Simulation summary

Q: What does rev-vdW-DF2 give for an atomic F overlayer on Si-terminated RhSi(011) in the MnP structure, with axes b < a < c (cell cross-section 1.58 nm^2) (remark: the surface itself rearranges; may be far too high, as forms that rebuild the surface were set aside)?
A: The work function at a coverage of 12.6 per nm² is 6.87 eV, the q$_{Bader}$ per adsorbate (average, 12.6 nm⁻²) is -0.83 e, the work function at a coverage of 17.7 per nm² is 7.02 eV, the q$_{Bader}$ per adsorbate (average, 17.7 nm⁻²) is -0.82 e, the work function at a coverage of 18.9 per nm² is 7.19 eV and the q$_{Bader}$ per adsorbate (average, 18.9 nm⁻²) is -0.82 e.

Q: What does PBE0-D3(BJ) on r²SCAN+rVV10 geometries give for the reaction Al-O + NH3 → Al-NH2 + H-O of one molecule with one Al-O bond in vitreous Al$_{2}$O$_{3}$ (minimum over the sampled bonds of this type) (remark: the same calculation in r2SCAN+rVV10 missed its lab check on reaction energies; a learned potential made the glass; the search is unsure in glasses with a metal; the attacked bond doesn't fully break)?
A: The reaction energy ΔE referenced to the isolated molecule and the bare glass, negative if favorable is -0.45 eV.

Q: What does optB88-vdW//rev-vdW-DF2 give for Al(Me-amd) adsorbed on Al/Co-terminated CoAl(110) (Me-amd: N,N'-dimethylacetamidinate) (remark: the same calculation in rev-vdW-DF2 missed its lab check)?
A: The formation energy (reference phases: Al(s), CH$_{4}$(g), NH$_{3}$(g), H$_{2}$(g)) is 1.47 eV.

Task: estimate the DFT-r2SCAN result for an O atom (bonded to 3 In and 1 Ga; to 3 In without the defect; 2.67 Å from the defect) at interstitial H (charge -1; as H on metal; nearest metals In at 1.9 Å, In at 1.9 Å, In at 2.9 Å, Zn at 3.3 Å and Ga at 3.4 Å) in amorphous In-Ga-Zn oxide (In:Ga:Zn = 2:1:1) (remark: such values missed their lab check; a learned potential made the glass; usually not the lowest form at this charge).
Answer: NQCC C_Q for ¹⁷O 3.95 MHz and asymmetry parameter η of the electric field gradient tensor 0.43

Q: What does CCSD(T)//ωB97X-D3(BJ) give for the gas-phase dissociation HfCpF → HfF + Cp (remark: not checked against measurements)?
A: The 0 K bond dissociation energy is 4.22 eV.

Task: estimate the r²SCAN-D4/SMD//B3LYP-D4 result for water-induced Si–O bond scission in aqueous Si(OH)$_{3}$-OSiH$_{3}$ (a molecular model of SiO$_{2}$) (associative mechanism, in pure water, 3 extra water molecules treated explicitly) (remark: this method missed its lab check; the change with temperature is unreliable).
Answer: common logarithm of the transition-state theory (TST) rate per bond per second in pure water at 80 °C 0.6 and common logarithm of the transition-state theory (TST) rate per bond per second in pure water at 160 °C 1.0

Task: estimate the DFT-r2SCAN result for 4H-SiC:N (P63mc, [N] = 1.0×10²¹ cm⁻³, 2.08% of Si sites) (periodic array of neutral dopants, site beside 4 C (hexagonal), at the undoped r2SCAN lattice, site symmetry 3m) (remark: not checked against measurements; another form is close in energy, and other methods may prefer it).
Answer: mean linear strain ε$_{lin}$ if the fixed-cell constraint were released -0.178 %, c-axis lattice strain upon cell relaxation 0.258 %, linear strain transverse to c on releasing the cell constraint -0.396 %, (Δa/a)/N$_{dopant}$ -1.76 Å^3 and calculated E$_{g}$(strained) − E$_{g}$(unstrained) for the dopant-induced lattice strain alone -0.034 eV

Q: What does PBEsol + Landauer transport give for C at the asymmetric 33.6° grain boundary (-2 -13 5)/(-3 -3 2) (Σ33) in bcc Mo (lowest-lying configuration found, 2.86 solute atoms nm⁻²) (remark: the same calculation in r2SCAN missed its lab check on pure metals' clean boundaries; a lower structure may exist)?
A: The impurity-induced excess boundary resistance (resistance × area) is 0.163 fΩ m², the resistance-area product is 0.976 fΩ m², the average electron reflection coefficient, incident from the ($\bar{2}$ $\bar{1}$3 5) grain is 55.4 %, the average electron reflection coefficient, incident from the ($\bar{3}$ $\bar{3}$ 2) grain is 54.7 % and the conductance per area from the Landauer formula is 0.5640 ×10¹⁵ S/m².

Task: estimate the LC-ωPBE-D3(BJ)/SMD//B3LYP-D4 result for the aqueous Si(OH)$_{3}$-OB(OH)$_{2}$ + H2O reaction (Si-O cleavage, borosilicate glass cluster model) (associative mechanism, in pure water, 3 extra water molecules treated explicitly) (remark: this method missed its lab check).
Answer: Gibbs free energy of the reactant complex relative to the separated reactants at 25 °C 14.5 kJ mol⁻¹, Gibbs free energy of the first intermediate (adduct) relative to the separated reactants at 25 °C 50.1 kJ mol⁻¹, Gibbs free energy of TS2 (2 H transfers) relative to the separated reactants at 25 °C 74.2 kJ mol⁻¹, ΔG of the second intermediate vs. separated reactants (adduct, 25 °C) 76.9 kJ mol⁻¹ and ΔG of the product complex vs. separated reactants (25 °C) 16.2 kJ mol⁻¹

Task: estimate the DFT-HSE06 result for interstitial Os in diamond cubic Si (Fd-3m) (in its lowest form at each charge).
Answer: Ω$_{rel}$ at q = 0 1.3 Å^3, biaxial strain coefficient of the formation energy, (001) plane, tensile strain positive, charge state q = 0 -10 meV/% and dE_f/dε (uniaxial stress ∥ [110], tensile ε > 0, q = 0) -5 meV/%

Q: What does r²SCAN + Landauer transport give for Mo segregated at the fcc Cu Σ5 (310)[001] symmetric tilt GB (occupying Cu lattice sites, 4.95 solutes per nm²) (remark: this method missed its lab check on pure metals' clean boundaries; what a magnetic solute adds depends strongly on the functional; the functionals differ on the solute's moment; may not be converged)?
A: The spin-up resistance-area product is 1.55 fΩ m² and the spin-down specific resistance is 1.36 fΩ m².

Q: What does DFT-r2SCAN give for the 24 Zn atoms in amorphous In-Ga-Zn oxide (In:Ga:Zn = 1:3:2) (defect-free, quenched sample 1) (remark: not checked against measurements; a learned potential made the glass)?
A: The average initial-state Zn 1s binding energy shift of the 19 atoms coordinated by 4 O, relative to the average over all Zn atoms is 0.03 eV and the average initial-state Zn 1s binding energy shift of the 5 atoms coordinated by 5 O, relative to the average over all Zn atoms is -0.11 eV.

Q: What does PBE0-D3(BJ)//ωB97X-D3(BJ) give for the gas-phase dissociative ionization e⁻ + Co(acac) → Co⁺ + acac + 2 e⁻ (acac: acetylacetonato) (remark: not checked against measurements)?
A: The thermodynamic threshold (T = 0 K) is 11.29 eV.

Task: estimate the (RPA+rSE)@PBEsol//r²SCAN+rVV10 result for the reaction O(surface) + H2S(g) → S(surface) + H2O(g) on initially bare monoclinic HfO2(-111), after replacing 10.7 O per nm² by S (1.31 nm² cell) (remark: not checked against measurements; a rebuilt layer, which a real surface needn't reach; rSE may overbind here).
Answer: ΔE$_{r}$ averaged over coverage from 0 to this value 0.67 eV

Q: What does r²SCAN on r²SCAN+rVV10 geometries give for the reaction Si-H + HF → Si-F + H2 of one molecule with one Si-H bond in amorphous hydrogenated silicon with 10 at.% hydrogen content (simulated as H$_{12}$Si$_{108}$) (at one 1.49 Å bond picked for a low transition state, with the attacked Si bonded to H at 1.49, H at 1.49, Si at 2.30 and Si at 2.30 Å, and the leaving H to Si at 1.49 Å, the 1st of 2 such) (remark: not checked against measurements; a learned potential made the glass; some cells of the glass have a lower form)?
A: The ΔE(free molecule + empty glass → pre-reaction complex) is -0.27 eV.

Task: estimate the HSE06-D3(BJ)//r²SCAN+rVV10 result for MoO2Br2 adsorbed on methylated amorphous SiO$_{2}$ with 2.8 Si-CH$_{3}$/nm² and 1.4 OH/nm² (model of SiOCH) (simulation cell cross-section 1.45 nm²) (remark: not checked against measurements; one patch of a glass that a learned potential made; the slab may have a lower form).
Answer: adsorption energy for molecular (undissociated) adsorption, negative if favourable -0.94 eV